DFT-r2SCAN gives V₂WCr (Immm) a C11 of 387 GPa, a C12 of 176 GPa, a C13 of 181 GPa, a C22 of 314 GPa, a C23 of 233 GPa and a C33 of 326 GPa.
DFT-r2SCAN gives Sr₅Cu₂O₈ (I4/mmm) a C11 of 164 GPa, a C12 of 126 GPa, a C13 of 41.4 GPa, a C33 of 215 GPa, a C44 of 37.7 GPa and a C66 of 94.5 GPa.
DFT-r2SCAN gives antiperovskite Nd₃InC a C11 of 136 GPa, a C12 of 33.9 GPa and a C44 of 48.9 GPa.
r2SCAN+rVV10 predicts that AgBSe₂ (P1̄) has a C24 of -2.3 GPa, a C25 of 4.5 GPa, a C26 of 7.8 GPa, a C34 of 0.9 GPa, a C35 of -0.6 GPa and a C36 of -1.5 GPa.
DFT-r2SCAN predicts that Gd₂WO₆ (P2₁2₁2₁) has a C11 of 233 GPa, a C12 of 102 GPa, a C13 of 108 GPa, a C22 of 227 GPa, a C23 of 92.9 GPa and a C33 of 213 GPa.
DFT-r2SCAN gives Sr3Mg6In5 (Immm) a C44 of 29.3 GPa, a C55 of 22.9 GPa and a C66 of 35.4 GPa.
r2SCAN+U gives Cu₂NiF₆ (C2/m) a C11 of 119 GPa, a C12 of 71.1 GPa, a C13 of 70.2 GPa, a C22 of 212 GPa, a C23 of 85.8 GPa and a C33 of 113 GPa.
DFT-r2SCAN gives Np(PO₄)F (P2₁/c) a C46 of 0.3 GPa.
DFT-r2SCAN predicts that Sc₂Rh₃Zn (P3̄m1) has a C11 of 253 GPa, a C12 of 119 GPa, a C13 of 111 GPa, a C33 of 261 GPa, a C44 of 63.9 GPa and a C14 of -2.9 GPa.
DFT-r2SCAN gives ZrTiGa (P4/nmm) a C11 of 167 GPa, a C12 of 118 GPa, a C13 of 59.3 GPa, a C33 of 264 GPa, a C44 of 73.0 GPa and a C66 of 121 GPa.
DFT-r2SCAN gives Ba₈Pt₄Sc₃O₁₈ (Pm3̄m) a C11 of 209 GPa, a C12 of 65.9 GPa and a C44 of 46.2 GPa.
DFT-r2SCAN predicts that BaCaMg₂Si₂ (P3̄m1) has a C11 of 101 GPa, a C12 of 26.2 GPa, a C13 of 23.9 GPa, a C33 of 60.1 GPa, a C44 of 33.8 GPa and a C14 of 3.9 GPa.